- Rh_6 cluster on the clean MgO(100) surface, lowest-energy structure found, unreacted with the surface: HSE06+D3(BJ)//r²SCAN+rVV10 (remark: the same calculation in r2SCAN+rVV10 missed its lab check; the program warned about an electronic state) Eb = [n E_adatom/slab − E_cluster/slab − (n − 1) E_slab]/n 1.58 eV, E_bind per atom, free-atom reference (positive = stable) 3.05 eV, energy required to break up into separate 4- and 2-atom clusters on the surface 3.16 eV
- acetylacetonate dissociation into CH₃C(O)CHC(CH₂)O and H on the Ni/Si-terminated (111) surface of NiSi, acac: acetylacetonate: r²SCAN+rVV10//rev-vdW-DF2 (remark: the same calculation in rev-vdW-DF2 missed its lab check) forward activation barrier from the adsorbed reactant 0.81 eV